First-principles data

* amorphous HfO₂ with 2 Br substituted for each O at 2.5 per nm², from the bare surface, recoil ejection of Hf from the surface, outward normal kick of 12.24 eV, Hf site with 3 Hf-O and 4 Hf-Br bonds to the surface, 1.62 Å down from the uppermost atom, 1.19 nm² surface cell at 0 K, one trajectory: r²SCAN molecular dynamics (remark: may be off, as the trajectory didn't conserve energy well; a learned potential made the glass) angle between the HfBr₄ velocity and the surface normal at the moment of escape 28 deg, parallel kinetic energy E∥ of HfBr₄ on clearing the surface 0.20 eV, ro-vibrational KE of HfBr₄ upon detachment from the surface 1.21 eV, substrate kinetic energy as HfBr₄ escapes from the surface 2.76 eV, max atomic displacement (slab atoms, at the time of HfBr₄ escape) 3.93 Å